At the DFT (LDA) level, Pb$_3$SSe$_2$ (space group Immm, No. 71) (remark: doubtful: the gap is so narrow that the bands may be crossed or inverted) shows a calculated min. direct gap of 0.142 eV.

At the HSE06@PBE level, Mg$_3$CdZn$_2$Se$_6$ (space group P3m1, No. 156) (lattice parameters set to Mg$_3$CdZn$_2$S$_6$ values) shows a calculated min. direct gap of 2.640 eV.